First-principles data

HSE06+D3(BJ) predicts that TaNbSe (space group P4mm) (remark: without LO-TO splitting) has a top zone-centre optical mode of 273 1/cm.